Simulation summary

HSE06 ΔSCF on r²SCAN geometries gives a Zn atom (neighbours O at 1.86, 1.87 and 2.04 Å; nearest metal Zn at 3.18 Å; 3.69 Å from the defect) at interstitial H (charge +1; as a hydroxyl; nearest metals Zn at 2.4 Å, Zn at 2.4 Å, In at 2.7 Å, In at 2.7 Å and In at 2.7 Å) in reduced-density amorphous InGaZnO₄ (ρ = 5.24 g cm⁻³) (remark: not checked against measurements; a learned potential made the glass; without the cell's charged background, about 0.2 eV higher per unit of positive charge) a Zn 2p core-level binding energy shift relative to the Zn average in the defect-free film of 0.39 eV.
harmonic transition-state theory on rev-vdW-DF2 gives CH₂CH(ads) → CH₂(ads) + CH(ads) on mixed-terminated (N/Ti) TiN(100) (remark: this method missed its lab check on barriers) a log10(kf/s⁻¹) at 200 °C of -10.7, a log10(kf/s⁻¹) at 300 °C of -6.7, a log10(kf/s⁻¹) at 400 °C of -3.9 and a log10 kb (s⁻¹ per site, unit coverages) at 300 °C of 8.3.
r2SCAN meta-GGA gives an O vacancy near the interface of orthorhombic Hf0.5Zr0.5O2(100) on amorphous SiO2 (0.3 Å into the orthorhombic Hf0.5Zr0.5O2 from interface 1, at a site bonded to 1 Hf + 1 Si + 1 Zr) (remark: one site in one model; a metastable level in HSE06; the same calculation in HSE06 missed its lab check) a trap level Et(+2/+1) referenced to EV of orthorhombic Hf₀.₅Zr₀.₅O₂ of 3.77 eV and a trap level Et(+1/0) referenced to EV of orthorhombic Hf₀.₅Zr₀.₅O₂ of 2.31 eV.
harmonic transition-state theory on r²SCAN+rVV10//rev-vdW-DF2 predicts that RuHCl(CO)₃* + H* → RuCl(CO)₃* + H₂* on Ru(0001) (remark: the same calculation in rev-vdW-DF2 missed its lab check on barriers; a ligand is bound by another atom than usual; only an estimate, as no saddle converged) has a log10 of the forward reaction rate per site in s⁻¹ at unit coverages and 200 °C of 4.9, a log10 of the forward reaction rate per site in s⁻¹ at unit coverages and 300 °C of 6.7 and a log10 of the forward reaction rate per site in s⁻¹ at unit coverages and 400 °C of 8.1.
r2SCAN meta-GGA predicts that a Zn atom (bonded to 4 O; to 5 O without the defect; 3.17 Å from the defect) at interstitial H (charge -1; as a hydroxyl; nearest metals Zn at 2.4 Å, Zn at 2.5 Å, Zn at 2.5 Å, Zn at 2.6 Å and Zn at 2.7 Å) in a-InZnO (In:Zn = 1:5) (remark: not checked against measurements; a learned potential made the glass; metals trap two of the electrons, and in HSE06 such forms are almost never as stable as charge +1; includes a lasting rearrangement of the glass; without the cell's charged background, about 0.2 eV higher per unit of positive charge; with the core hole its sign may differ) has an initial-state Zn 1s core-level shift (CLS) from the mean Zn binding energy in the defect-free film of 0.36 eV and a Zn 1s BE shift (initial state only, same atom, defective minus pristine) of 0.29 eV.
LAK on r²SCAN geometries gives an O atom (of a hydroxyl; neighbours Ga at 1.94 Å (which has 5 O), Ga at 2.00 Å (5 O); H at 0.971 Å; 0.97 Å from the defect) at an O vacancy holding two H (charge +2; as one H on metal and a hydroxyl; the missing O was bonded to 1 In, 1 Ga and 2 Zn; nearest metals Ga at 1.7 Å, Zn at 2.1 Å, Zn at 2.3 Å, In at 2.8 Å and Ga at 3.5 Å) in amorphous 1:3:2 indium-gallium-zinc oxide (remark: such values missed their lab check; a learned potential made the glass) a ¹⁷O quadrupolar coupling constant C_Q of 7.47 MHz and a η (EFG) of 0.71.
DFT-LDA predicts that B/Y co-substituted wurtzite AlN with cation-site fractions of 8.33% B and 8.33% Y (zero external stress, random alloy modelled by one Al₄₀B₄Y₄N₄₈ SQS) (remark: not checked against measurements) has a unit-cell dimension a of 3.111 Å and a unit-cell parameter c of 4.921 Å.
scalar-relativistic r²SCAN predicts that an isolated Mo⁰–Sb⁰ atom pair (different orbitals for different spins, lowest state found) has a number of excess majority-spin electrons at a distance of 0.8 Å of 1, a number of excess majority-spin electrons at a distance of 0.9 Å of 1, a number of excess majority-spin electrons at a distance of 1 Å of 1, a number of excess majority-spin electrons at a distance of 1.1 Å of 1, a number of excess majority-spin electrons at a distance of 1.2 Å of 1 and a number of excess majority-spin electrons at a distance of 1.3 Å of 1.